| Compound | Space group | Functional | Result |
|---|---|---|---|
| Pd₃NiTi₂ZrAs₄ | Pm, no. 6 | DFT (r2SCAN) | states at the Fermi level per eV per atom of its element (Zr 4d) 0.20; states at the Fermi level per eV per atom of its element (Ti 3d) 0.47; states at the Fermi level per eV per atom of its element (Ni 3d) 0.18; states at the Fermi level per eV per atom of its element (Pd 4d) 0.080; states at the Fermi level per eV per atom of its element (As 4s) 0.004; states at the Fermi level per eV per atom of its element (As 4p) 0.071 |
| Zn₈Au₂Hf | Immm, no. 71 | DFT (r2SCAN) | states at the Fermi level per eV per atom of its element (Hf 5d) 0.96; states at the Fermi level per eV per atom of its element (Au 5d) 0.081; states at the Fermi level per eV per atom of its element (Zn 3d) 0.007 |
| VMnRuGa | P4mm | DFT (r2SCAN) | states at the Fermi level per eV per atom of its element (V 3d) 0.84; states at the Fermi level per eV per atom of its element (Mn 3d) 0.61; states at the Fermi level per eV per atom of its element (Ru 4d) 0.76; states at the Fermi level per eV per atom of its element (Ga 4s) 0.028; states at the Fermi level per eV per atom of its element (Ga 4p) 0.16 |
| MnSrSbO₆ | P312, no. 149 | r2SCAN+U | states at the Fermi level per eV per atom of its element (Sr 4d) 0.034; states at the Fermi level per eV per atom of its element (Mn 3d) 0.61; states at the Fermi level per eV per atom of its element (Sb 5s) 0.00; states at the Fermi level per eV per atom of its element (Sb 5p) 0.014; states at the Fermi level per eV per atom of its element (O 2p) 0.64 |
| In₃AgPd₂Mg₃ | P-62m, no. 189 | DFT (r2SCAN) | states at the Fermi level per eV per atom of its element (Pd 4d) 0.16; states at the Fermi level per eV per atom of its element (Ag 4d) 0.047; states at the Fermi level per eV per atom of its element (In 5s) 0.088; states at the Fermi level per eV per atom of its element (In 5p) 0.47 |
| CeSb₂ (cerium diantimonide) | Cmce, no. 64 | r2SCAN+rVV10 | states at the Fermi level per eV per atom of its element (Ce 5d) 0.14; states at the Fermi level per eV per atom of its element (Ce 4f) 1.11; states at the Fermi level per eV per atom of its element (Sb 5s) 0.020; states at the Fermi level per eV per atom of its element (Sb 5p) 0.19 |
| ZnPdScY | F-43m, no. 216 | DFT (r2SCAN) | states at the Fermi level per eV per atom of its element (Y 4d) 0.63; states at the Fermi level per eV per atom of its element (Sc 3d) 0.69; states at the Fermi level per eV per atom of its element (Pd 4d) 0.18; states at the Fermi level per eV per atom of its element (Zn 3d) 0.009 |
| YLa₂SrS₄ | P2/m, no. 10 | DFT (r2SCAN) | states at the Fermi level per eV per atom of its element (Sr 4d) 0.26; states at the Fermi level per eV per atom of its element (La 5d) 0.88; states at the Fermi level per eV per atom of its element (La 4f) 0.19; states at the Fermi level per eV per atom of its element (Y 4d) 0.62; states at the Fermi level per eV per atom of its element (S 3p) 0.062 |
| La3Ga3Al2 | Cmcm | DFT (r2SCAN) | states at the Fermi level per eV per atom of its element (La 5d) 0.92; states at the Fermi level per eV per atom of its element (La 4f) 0.064; states at the Fermi level per eV per atom of its element (Ga 4s) 0.016; states at the Fermi level per eV per atom of its element (Ga 4p) 0.29; states at the Fermi level per eV per atom of its element (Al 3p) 0.28 |
| Hf6GeAs3P2 | C2/m | DFT (r2SCAN) | states at the Fermi level per eV per atom of its element (Hf 5d) 0.57; states at the Fermi level per eV per atom of its element (Ge 4s) 0.007; states at the Fermi level per eV per atom of its element (Ge 4p) 0.090; states at the Fermi level per eV per atom of its element (As 4s) 0.008; states at the Fermi level per eV per atom of its element (As 4p) 0.11; states at the Fermi level per eV per atom of its element (P 3p) 0.062 |
| RhFe₅Ta₆ | Immm, no. 71 | DFT (r2SCAN) | states at the Fermi level per eV per atom of its element (Ta 5d) 0.67; states at the Fermi level per eV per atom of its element (Fe 3d) 0.48; states at the Fermi level per eV per atom of its element (Rh 4d) 0.33 |
| Mg2Pd3Ga9 | C2/c | DFT (r2SCAN) | states at the Fermi level per eV per atom of its element (Pd 4d) 0.16; states at the Fermi level per eV per atom of its element (Ga 4s) 0.092; states at the Fermi level per eV per atom of its element (Ga 4p) 0.26 |
| Au₂Mg₅ | C2/c, no. 15 | DFT (r2SCAN) | states at the Fermi level per eV per atom of its element (Au 5d) 0.029 |
| Bi₂AuPu | P4/nmm, no. 129 | r2SCAN+rVV10 | states at the Fermi level per eV per atom of its element (Pu 6d) 0.21; states at the Fermi level per eV per atom of its element (Pu 5f) 1.56; states at the Fermi level per eV per atom of its element (Au 5d) 0.051; states at the Fermi level per eV per atom of its element (Bi 6s) 0.018; states at the Fermi level per eV per atom of its element (Bi 6p) 0.29 |
| Sn₄CuIr₃Ca₂ | P-4m2, no. 115 | DFT (r2SCAN) | states at the Fermi level per eV per atom of its element (Ca 3d) 0.43; states at the Fermi level per eV per atom of its element (Ir 5d) 0.65; states at the Fermi level per eV per atom of its element (Cu 3d) 0.11; states at the Fermi level per eV per atom of its element (Sn 5s) 0.050; states at the Fermi level per eV per atom of its element (Sn 5p) 0.46 |
| SnMg₃La₄ | R-3m, no. 166 | DFT (r2SCAN) | states at the Fermi level per eV per atom of its element (La 5d) 1.41; states at the Fermi level per eV per atom of its element (La 4f) 0.13; states at the Fermi level per eV per atom of its element (Sn 5s) 0.028; states at the Fermi level per eV per atom of its element (Sn 5p) 0.40 |